{"compound": "NiRuRh6", "space_group": "P4/mmm", "method": "r²SCAN", "magnetic moment per atom [μB/atom]": 0.00}
{"compound": "CaLaMnCrO6", "space_group": "Pc", "method": "r²SCAN+U", "magnetic moment per atom [μB/atom]": 0.00}
{"compound": "Sc5CoGa4", "space_group": "P4/mmm", "method": "r²SCAN", "magnetic moment per atom [μB/atom]": 0.07}
{"compound": "LaNi4Ir", "space_group": "Cmmm", "method": "r²SCAN", "magnetic moment per atom [μB/atom]": 0.28}